First-principles data

Q: What does PBE give for the point defect Ge_{B} in a sheet of boron arsenide (substituted fraction x = 1/16)?
A: The energy of substitution is 0.73 eV.

Q: What does PBE give for Cd4Se3S (P-43m)?
A: The compression modulus is 47 GPa.

Q: What does PBEsol give for the nickel metaphosphate (11-20) surface (P-31m) (t_film = 9.0 Å) (remark: not the ground state)?
A: The surface energy per unit area is 1.32 J/m2.

Task: estimate the r2SCAN result for the diamond-cubic germanium (111) surface (Fd-3m) (film thickness: 16.3 Å, termination: H) (remark: doubtful: it includes the strain energy of another functional's geometry).
Answer: surface formation energy with respect to the bulk and H2 molecules 0.316 J/m2

Task: estimate the PBEsol result for Sc3AlIn2N6 (Cm).
Answer: volume 11.2 Å3/atom

Task: estimate the r2SCAN result for a 2D sheet of Sn3CdO4 (Amm2) (2-layer-thick film) (remark: doubtful).
Answer: E_vac − E_CBM 4.51 eV

Q: What does PBE give for the point defect Ga_{Al}⁰ (site 1 of 2) in Al2GaScO6 (R3) (40 atoms per supercell)?
A: The mean outward displacement of first-shell atoms from the defect site is 0.064 angstrom and the displacement d_max of the most displaced host atom is 0.080 angstrom.

Q: What does PBE give for Ni2CoSi6 (Immm)?
A: The volume is 13.1 Å3/atom.

Q: What does PW91 give for the point defect P_{S} (site 2 of 3) in Sn4S7Se (R3m) (substituted fraction x = 1/14) (remark: doubtful)?
A: The net magnetic moment of the simulation cell (spin only) is 1 Bohr magnetons and the maximum spin magnetic moment on a single atom is 0.394 Bohr magnetons.

Q: What does PBE+D3(BJ) give for a neutral N interstitial in AlB2N3 (Cmc21) (48-atom cell)?
A: The net magnetic moment of the simulation cell (spin only) is 1 Bohr magnetons and the maximum spin magnetic moment on a single atom is 0.699 Bohr magnetons.

Q: What does r2SCAN give for the Al3Ga2Sb5 (100) surface (C2) (t_film = 19.4 Å) (remark: doubtful: it includes the strain energy of another functional's geometry)?
A: The surface energy per unit area is 0.98 J/m2.

Task: estimate the LDA result for the FeCo (110) surface (Pm-3m) (t_film = 15.6 Å).
Answer: total magnetic moment per atom 2.14 Bohr magnetons per atom

Q: What does r2SCAN+D4 give for a 2D sheet of GaIn3Se3S (Cm) (layer count 1)?
A: The computed VBM–CBM gap is 2.15 eV.

Q: What does PBE give for the (11-20) surface of InAlBi2 (R-3m) (4.3 Å film)?
A: The nearest-neighbor distance averaged over all atoms is 2.831 angstrom, the z_max − z_min of the slab's atomic positions is 3.470 angstrom and the minimum interatomic distance is 2.827 angstrom.

Task: estimate the rSCAN result for Li2SbNbO6 (R-3) (remark: doubtful: it includes the strain energy of another functional's geometry).
Answer: formation enthalpy -2.30 eV atom⁻¹

Task: estimate the r2SCAN result for the BiLaOSe2 (101) surface (P4/nmm) (t_film = 7.9 Å).
Answer: E_vac − E_CBM 4.10 eV